DFT results

[r²SCAN] ordered Rb0.5K0.5ClF4 in I-4: formation energy relative to the convex hull = 35 meV atom⁻¹, crystal binding energy relative to isolated atoms = 2.45 eV/atom, mass per unit volume = 2.94 g/cm3
[r²SCAN] Mg8Rh2Ga in C2/m: dNN(Mg–Rh) = 2.65 angstrom, dNN(Mg–Ga) = 2.81 angstrom
[r²SCAN] CuAuO2 in P63/mmc: formation energy per atom = -0.49 eV/atom
[r²SCAN with spin–orbit coupling] SrCaZnSb2 in Cmc21: spin-orbit splitting energy Δ0 of the valence band = 0.62 eV, valence-band spin-splitting energy = 23 meV, α (VB spin splitting) = 0.44 eV Å, CB spin splitting = 0.00 meV, conduction-band spin-splitting coefficient α = 0.20 eV Å
[r²SCAN+U] Al2VO(BO3)2 in R32: mean V spin magnetic moment including the spin polarization it induces = 3 Bohr magnetons
[r²SCAN] BaAsO3 in P1: mean atomic volume = 18.5 A^3/atom
[r²SCAN+rVV10] C24H16Cd2N18 in P-1: conduction-band mass along the layers = 3.9 m₀, me* (DOS) = 6.5 m₀, effective DOS Nc (T = 300 K) = 4.1e+20 cm^-3, energy of the next conduction band above the lowest one = 0.07 eV, effective mass of a hole (m*h) = 29 m₀, in-plane effective mass of holes = 32 m₀
[r²SCAN shifted to the HSE06 gap] K2ScPuO4 in P2/m: refractive index n (λ → ∞) = 2.00, electronic contribution to the dielectric constant = 3.98, refractive index at 589 nm = 2.14, Δn (long-wavelength limit) = 0.204, optical birefringence at 589 nm = 0.335, absorption threshold for vertical transitions at α = 1 μm⁻¹ = 2.40 eV